First-principles data

Calculations on the reaction GaCl3 → GaCl2* + Cl* at a full inhibitor layer of aniline (bound by aniline → C6H6N* + ½ H2; 4.5 per nm²), less one molecule per cell, on clean TiN (100) facet (1.78 nm² cell, gas at 10 Pa) with transition-state theory on optB88-vdW//r²SCAN+rVV10 (remark: not checked against measurements; from a constrained structure, not a true saddle; no saddle was found; with estimated vibrations) yield a base-10 logarithm of the reactive sticking coefficient, 250 °C of 0.0.